Calculated properties

With G0W0@ωB97X-D3(BJ)//ωB97X-D3(BJ), we obtain for gaseous HfCp(NH2)2 (name: diamido(cyclopentadienyl)hafnium) (remark: not checked against measurements) a binding energy of occupied level 1 counted down from the HOMO, degenerate levels counted once of 5.7 eV, a binding energy of occupied level 2 counted down from the HOMO, degenerate levels counted once of 9.0 eV, a binding energy of occupied level 3 counted down from the HOMO, degenerate levels counted once of 9.2 eV, a binding energy of occupied level 4 counted down from the HOMO, degenerate levels counted once of 9.2 eV, a binding energy of occupied level 5 counted down from the HOMO, degenerate levels counted once of 12.3 eV and a binding energy of occupied level 6 counted down from the HOMO, degenerate levels counted once of 13.1 eV.

With G0W0@ωB97X-D3(BJ)//ωB97X-D3(BJ), we obtain for gaseous GaMe2Cl (name: chlorodimethylgallium) a binding energy of occupied level 1 counted down from the HOMO, degenerate levels counted once of 10.3 eV.

With G0W0@ωB97X-D3(BJ)//ωB97X-D3(BJ), we obtain for gaseous AsI3 (name: arsenic triiodide) a binding energy of occupied level 1 counted down from the HOMO, degenerate levels counted once of 9.4 eV, a binding energy of occupied level 2 counted down from the HOMO, degenerate levels counted once of 9.6 eV, a binding energy of occupied level 3 counted down from the HOMO, degenerate levels counted once of 10.5 eV, a binding energy of occupied level 4 counted down from the HOMO, degenerate levels counted once of 11.9 eV, a binding energy of occupied level 5 counted down from the HOMO, degenerate levels counted once of 12.6 eV and a binding energy of occupied level 6 counted down from the HOMO, degenerate levels counted once of 18.2 eV.

Calculations on gaseous Al(O)H (name: hydridooxoaluminium) with G0W0@ωB97X-D3(BJ)//ωB97X-D3(BJ) yield a binding energy of occupied level 1 counted down from the HOMO, degenerate levels counted once of 10.1 eV.

With G0W0@ωB97X-D3(BJ)//ωB97X-D3(BJ), we obtain for gaseous NbO(OMe)2 (name: dimethoxooxoniobium) (remark: not checked against measurements) a binding energy of occupied level 1 counted down from the HOMO, degenerate levels counted once of 7.5 eV, a binding energy of occupied level 2 counted down from the HOMO, degenerate levels counted once of 10.8 eV, a binding energy of occupied level 3 counted down from the HOMO, degenerate levels counted once of 11.1 eV, a binding energy of occupied level 4 counted down from the HOMO, degenerate levels counted once of 11.5 eV, a binding energy of occupied level 5 counted down from the HOMO, degenerate levels counted once of 12.0 eV and a binding energy of occupied level 6 counted down from the HOMO, degenerate levels counted once of 12.5 eV.

With G0W0@ωB97X-D3(BJ)//ωB97X-D3(BJ), we obtain for gaseous NbO(OH)(OiPr)2 (name: hydroxodiisopropoxooxoniobium) (remark: not checked against measurements) a binding energy of occupied level 1 counted down from the HOMO, degenerate levels counted once of 10.3 eV, a binding energy of occupied level 2 counted down from the HOMO, degenerate levels counted once of 10.6 eV, a binding energy of occupied level 3 counted down from the HOMO, degenerate levels counted once of 11.0 eV, a binding energy of occupied level 4 counted down from the HOMO, degenerate levels counted once of 11.6 eV, a binding energy of occupied level 5 counted down from the HOMO, degenerate levels counted once of 12.2 eV and a binding energy of occupied level 6 counted down from the HOMO, degenerate levels counted once of 12.5 eV.

Calculations on gaseous GaCl2(dmae) (name: dichloro(2-dimethylaminoethoxo)gallium) with G0W0@ωB97X-D3(BJ)//ωB97X-D3(BJ) yield a binding energy of occupied level 1 counted down from the HOMO, degenerate levels counted once of 10.1 eV.

Calculations on gaseous AuMe3(PMe3) (name: trimethyl(trimethylphosphine)gold) with G0W0@ωB97X-D3(BJ)//ωB97X-D3(BJ) (remark: not checked against measurements) yield a binding energy of occupied level 1 counted down from the HOMO, degenerate levels counted once of 8.0 eV, a binding energy of occupied level 2 counted down from the HOMO, degenerate levels counted once of 8.7 eV, a binding energy of occupied level 3 counted down from the HOMO, degenerate levels counted once of 10.2 eV, a binding energy of occupied level 4 counted down from the HOMO, degenerate levels counted once of 10.3 eV, a binding energy of occupied level 5 counted down from the HOMO, degenerate levels counted once of 10.6 eV and a binding energy of occupied level 6 counted down from the HOMO, degenerate levels counted once of 12.1 eV.

Calculations on gaseous MoOCl (name: chlorooxomolybdenum) with G0W0@ωB97X-D3(BJ)//ωB97X-D3(BJ) (remark: not checked against measurements) yield a binding energy of occupied level 1 counted down from the HOMO, degenerate levels counted once of 8.5 eV, a binding energy of occupied level 2 counted down from the HOMO, degenerate levels counted once of 10.1 eV, a binding energy of occupied level 3 counted down from the HOMO, degenerate levels counted once of 12.0 eV, a binding energy of occupied level 4 counted down from the HOMO, degenerate levels counted once of 12.0 eV, a binding energy of occupied level 5 counted down from the HOMO, degenerate levels counted once of 12.3 eV and a binding energy of occupied level 6 counted down from the HOMO, degenerate levels counted once of 12.4 eV.

With G0W0@ωB97X-D3(BJ)//ωB97X-D3(BJ), we obtain for gaseous GaBr (name: gallium monobromide) a binding energy of occupied level 1 counted down from the HOMO, degenerate levels counted once of 9.5 eV.

With G0W0@ωB97X-D3(BJ)//ωB97X-D3(BJ), we obtain for gaseous In(NCO)3 (name: tris(isocyanato)indium) a binding energy of occupied level 1 counted down from the HOMO, degenerate levels counted once of 11.6 eV.

With G0W0@ωB97X-D3(BJ)//ωB97X-D3(BJ), we obtain for gaseous PH (name: phosphorus monohydride) (remark: not checked against measurements) a binding energy of occupied level 1 counted down from the HOMO, degenerate levels counted once of 10.2 eV, a binding energy of occupied level 2 counted down from the HOMO, degenerate levels counted once of 11.9 eV, a binding energy of occupied level 3 counted down from the HOMO, degenerate levels counted once of 12.9 eV, a binding energy of occupied level 4 counted down from the HOMO, degenerate levels counted once of 18.5 eV and a binding energy of occupied level 5 counted down from the HOMO, degenerate levels counted once of 20.1 eV.

With G0W0@ωB97X-D3(BJ)//ωB97X-D3(BJ), we obtain for gaseous CoF(iPr-amd) (name: (N,N'-diisopropylacetamidinato)fluorocobalt) (remark: not checked against measurements) a binding energy of occupied level 1 counted down from the HOMO, degenerate levels counted once of 8.1 eV, a binding energy of occupied level 2 counted down from the HOMO, degenerate levels counted once of 9.1 eV, a binding energy of occupied level 3 counted down from the HOMO, degenerate levels counted once of 9.4 eV, a binding energy of occupied level 4 counted down from the HOMO, degenerate levels counted once of 9.8 eV, a binding energy of occupied level 5 counted down from the HOMO, degenerate levels counted once of 10.6 eV and a binding energy of occupied level 6 counted down from the HOMO, degenerate levels counted once of 10.9 eV.

With G0W0@ωB97X-D3(BJ)//ωB97X-D3(BJ), we obtain for gaseous Mn(OH) (name: hydroxomanganese) (remark: not checked against measurements) a binding energy of occupied level 1 counted down from the HOMO, degenerate levels counted once of 7.5 eV, a binding energy of occupied level 2 counted down from the HOMO, degenerate levels counted once of 10.4 eV, a binding energy of occupied level 3 counted down from the HOMO, degenerate levels counted once of 10.8 eV, a binding energy of occupied level 4 counted down from the HOMO, degenerate levels counted once of 12.0 eV, a binding energy of occupied level 5 counted down from the HOMO, degenerate levels counted once of 13.3 eV and a binding energy of occupied level 6 counted down from the HOMO, degenerate levels counted once of 13.4 eV.

With G0W0@ωB97X-D3(BJ)//ωB97X-D3(BJ), we obtain for gaseous Ru(EtCp)Et(CO)2 (name: dicarbonyl(ethyl)(ethylcyclopentadienyl)ruthenium) (remark: not checked against measurements) a binding energy of occupied level 1 counted down from the HOMO, degenerate levels counted once of 8.0 eV, a binding energy of occupied level 2 counted down from the HOMO, degenerate levels counted once of 8.2 eV, a binding energy of occupied level 3 counted down from the HOMO, degenerate levels counted once of 8.8 eV, a binding energy of occupied level 4 counted down from the HOMO, degenerate levels counted once of 9.4 eV, a binding energy of occupied level 5 counted down from the HOMO, degenerate levels counted once of 9.7 eV and a binding energy of occupied level 6 counted down from the HOMO, degenerate levels counted once of 10.4 eV.

Calculations on gaseous SiMe3(tBu) (name: (tert-butyl)trimethylsilane) with G0W0@ωB97X-D3(BJ)//ωB97X-D3(BJ) yield a binding energy of occupied level 1 counted down from the HOMO, degenerate levels counted once of 9.6 eV, a binding energy of occupied level 2 counted down from the HOMO, degenerate levels counted once of 10.7 eV, a binding energy of occupied level 3 counted down from the HOMO, degenerate levels counted once of 11.8 eV, a binding energy of occupied level 4 counted down from the HOMO, degenerate levels counted once of 12.9 eV, a binding energy of occupied level 5 counted down from the HOMO, degenerate levels counted once of 13.4 eV and a binding energy of occupied level 6 counted down from the HOMO, degenerate levels counted once of 13.8 eV.

Calculations on gaseous Te(SiMe3)Cl (name: chloro(trimethylsilyl)tellurium) with G0W0@ωB97X-D3(BJ)//ωB97X-D3(BJ) yield a binding energy of occupied level 1 counted down from the HOMO, degenerate levels counted once of 8.1 eV.

Calculations on gaseous SnMeF (name: fluoro(methyl)tin) with G0W0@ωB97X-D3(BJ)//ωB97X-D3(BJ) yield a binding energy of occupied level 1 counted down from the HOMO, degenerate levels counted once of 9.0 eV.

With G0W0@ωB97X-D3(BJ)//ωB97X-D3(BJ), we obtain for gaseous PbS (name: lead monosulfide) a binding energy of occupied level 1 counted down from the HOMO, degenerate levels counted once of 9.1 eV.

With G0W0@ωB97X-D3(BJ)//ωB97X-D3(BJ), we obtain for gaseous SnH3I (name: trihydridoiodotin) a binding energy of occupied level 1 counted down from the HOMO, degenerate levels counted once of 9.8 eV.

With G0W0@ωB97X-D3(BJ)//ωB97X-D3(BJ), we obtain for gaseous Re(O)H (name: hydridooxorhenium) (remark: not checked against measurements; a ground state's spin is unsure) a binding energy of occupied level 1 counted down from the HOMO, degenerate levels counted once of 8.1 eV, a binding energy of occupied level 2 counted down from the HOMO, degenerate levels counted once of 8.9 eV, a binding energy of occupied level 3 counted down from the HOMO, degenerate levels counted once of 9.1 eV, a binding energy of occupied level 4 counted down from the HOMO, degenerate levels counted once of 9.9 eV, a binding energy of occupied level 5 counted down from the HOMO, degenerate levels counted once of 12.2 eV and a binding energy of occupied level 6 counted down from the HOMO, degenerate levels counted once of 12.8 eV.

With G0W0@ωB97X-D3(BJ)//ωB97X-D3(BJ), we obtain for gaseous MeNHNH2 (name: methylhydrazine) a binding energy of occupied level 1 counted down from the HOMO, degenerate levels counted once of 9.6 eV, a binding energy of occupied level 2 counted down from the HOMO, degenerate levels counted once of 10.2 eV, a binding energy of occupied level 3 counted down from the HOMO, degenerate levels counted once of 13.9 eV, a binding energy of occupied level 4 counted down from the HOMO, degenerate levels counted once of 14.7 eV, a binding energy of occupied level 5 counted down from the HOMO, degenerate levels counted once of 16.0 eV and a binding energy of occupied level 6 counted down from the HOMO, degenerate levels counted once of 16.6 eV.

With G0W0@ωB97X-D3(BJ)//ωB97X-D3(BJ), we obtain for gaseous Mg(OAc)2 (name: bis(acetato)magnesium) a binding energy of occupied level 1 counted down from the HOMO, degenerate levels counted once of 11.4 eV.

Calculations on gaseous CH2FO (name: fluoromethoxy radical) with G0W0@ωB97X-D3(BJ)//ωB97X-D3(BJ) (remark: not checked against measurements) yield a binding energy of occupied level 1 counted down from the HOMO, degenerate levels counted once of 12.5 eV, a binding energy of occupied level 2 counted down from the HOMO, degenerate levels counted once of 13.0 eV, a binding energy of occupied level 3 counted down from the HOMO, degenerate levels counted once of 13.3 eV, a binding energy of occupied level 4 counted down from the HOMO, degenerate levels counted once of 14.2 eV, a binding energy of occupied level 5 counted down from the HOMO, degenerate levels counted once of 14.7 eV and a binding energy of occupied level 6 counted down from the HOMO, degenerate levels counted once of 15.4 eV.

With G0W0@ωB97X-D3(BJ)//ωB97X-D3(BJ), we obtain for gaseous HfMeCl3 (name: trichloro(methyl)hafnium) (remark: not checked against measurements) a binding energy of occupied level 1 counted down from the HOMO, degenerate levels counted once of 10.9 eV, a binding energy of occupied level 2 counted down from the HOMO, degenerate levels counted once of 12.0 eV, a binding energy of occupied level 3 counted down from the HOMO, degenerate levels counted once of 12.3 eV, a binding energy of occupied level 4 counted down from the HOMO, degenerate levels counted once of 12.7 eV, a binding energy of occupied level 5 counted down from the HOMO, degenerate levels counted once of 13.3 eV and a binding energy of occupied level 6 counted down from the HOMO, degenerate levels counted once of 14.0 eV.

With G0W0@ωB97X-D3(BJ)//ωB97X-D3(BJ), we obtain for gaseous BCl(OtBu) (name: (tert-butoxo)chloroboron) (remark: not checked against measurements) a binding energy of occupied level 1 counted down from the HOMO, degenerate levels counted once of 8.2 eV, a binding energy of occupied level 2 counted down from the HOMO, degenerate levels counted once of 11.4 eV, a binding energy of occupied level 3 counted down from the HOMO, degenerate levels counted once of 11.8 eV, a binding energy of occupied level 4 counted down from the HOMO, degenerate levels counted once of 12.2 eV, a binding energy of occupied level 5 counted down from the HOMO, degenerate levels counted once of 12.4 eV and a binding energy of occupied level 6 counted down from the HOMO, degenerate levels counted once of 12.5 eV.

Calculations on gaseous Zr(NH2)2(NMe2) (name: diamido(dimethylamido)zirconium) with G0W0@ωB97X-D3(BJ)//ωB97X-D3(BJ) (remark: not checked against measurements) yield a binding energy of occupied level 1 counted down from the HOMO, degenerate levels counted once of 5.6 eV, a binding energy of occupied level 2 counted down from the HOMO, degenerate levels counted once of 8.4 eV, a binding energy of occupied level 3 counted down from the HOMO, degenerate levels counted once of 9.3 eV, a binding energy of occupied level 4 counted down from the HOMO, degenerate levels counted once of 9.5 eV, a binding energy of occupied level 5 counted down from the HOMO, degenerate levels counted once of 11.0 eV and a binding energy of occupied level 6 counted down from the HOMO, degenerate levels counted once of 12.1 eV.

With G0W0@ωB97X-D3(BJ)//ωB97X-D3(BJ), we obtain for gaseous WO2(OtBu)2 (name: bis(tert-butoxo)dioxotungsten) (remark: not checked against measurements) a binding energy of occupied level 1 counted down from the HOMO, degenerate levels counted once of 10.6 eV, a binding energy of occupied level 2 counted down from the HOMO, degenerate levels counted once of 11.0 eV, a binding energy of occupied level 3 counted down from the HOMO, degenerate levels counted once of 11.2 eV, a binding energy of occupied level 4 counted down from the HOMO, degenerate levels counted once of 12.1 eV, a binding energy of occupied level 5 counted down from the HOMO, degenerate levels counted once of 12.4 eV and a binding energy of occupied level 6 counted down from the HOMO, degenerate levels counted once of 12.7 eV.

Calculations on gaseous GaH3(thf) (name: trihydrido(tetrahydrofuran)gallium) with G0W0@ωB97X-D3(BJ)//ωB97X-D3(BJ) yield a binding energy of occupied level 1 counted down from the HOMO, degenerate levels counted once of 10.1 eV.

With G0W0@ωB97X-D3(BJ)//ωB97X-D3(BJ), we obtain for gaseous BCl2 (name: boron dichloride) (remark: not checked against measurements) a binding energy of occupied level 1 counted down from the HOMO, degenerate levels counted once of 9.0 eV, a binding energy of occupied level 2 counted down from the HOMO, degenerate levels counted once of 12.4 eV, a binding energy of occupied level 3 counted down from the HOMO, degenerate levels counted once of 12.7 eV, a binding energy of occupied level 4 counted down from the HOMO, degenerate levels counted once of 13.6 eV, a binding energy of occupied level 5 counted down from the HOMO, degenerate levels counted once of 13.9 eV and a binding energy of occupied level 6 counted down from the HOMO, degenerate levels counted once of 14.2 eV.

Calculations on gaseous Si(NiPr2) (name: (diisopropylamido)silicon) with G0W0@ωB97X-D3(BJ)//ωB97X-D3(BJ) (remark: not checked against measurements) yield a binding energy of occupied level 1 counted down from the HOMO, degenerate levels counted once of 6.5 eV, a binding energy of occupied level 2 counted down from the HOMO, degenerate levels counted once of 9.2 eV, a binding energy of occupied level 3 counted down from the HOMO, degenerate levels counted once of 9.7 eV, a binding energy of occupied level 4 counted down from the HOMO, degenerate levels counted once of 10.3 eV, a binding energy of occupied level 5 counted down from the HOMO, degenerate levels counted once of 12.1 eV and a binding energy of occupied level 6 counted down from the HOMO, degenerate levels counted once of 12.3 eV.

Calculations on gaseous NbF4(NHtBu) (name: (tert-butylamido)tetrafluoroniobium) with G0W0@ωB97X-D3(BJ)//ωB97X-D3(BJ) (remark: not checked against measurements) yield a binding energy of occupied level 1 counted down from the HOMO, degenerate levels counted once of 10.4 eV, a binding energy of occupied level 2 counted down from the HOMO, degenerate levels counted once of 12.2 eV, a binding energy of occupied level 3 counted down from the HOMO, degenerate levels counted once of 12.8 eV, a binding energy of occupied level 4 counted down from the HOMO, degenerate levels counted once of 13.2 eV, a binding energy of occupied level 5 counted down from the HOMO, degenerate levels counted once of 13.6 eV and a binding energy of occupied level 6 counted down from the HOMO, degenerate levels counted once of 13.8 eV.